DFT results

crystal & case & theory & remark & lower bound on log10(r$_{uptake}$ on Co(0001) / r$_{uptake}$ on SiO$_2$) at 250 °C & upper bound of log_10(r_Co(0001)/r_SiO$_2$), r = uptake rate, at 250 °C \\
\hline
bare Co(0001) versus amorphous SiO2 with 4.1 OH per nm² & initial uptake of tricarbonyl(trimethylenemethane)ruthenium after the inhibitor (dimethylamino)trimethylsilane (100 Pa; a layer with a one-molecule gap in each cell wherever it stays), precursor at 10 Pa & transition-state theory on rev-vdW-DF2//r2SCAN+rVV10 (no better than guessing on published processes) & this method missed its lab check on sticking probabilities; first steps on ideal surfaces, not a film's selectivity; one patch of a glass that a learned potential made; the limits are for a further step that takes 1 s or no time; the reference surface relaxed to a lower form; the slab has a lower form; this approach missed its lab check on selectivity; uptake on Co(0001) may be too high; uptake on SiO2 is rough & 16.8 & 19.3 \\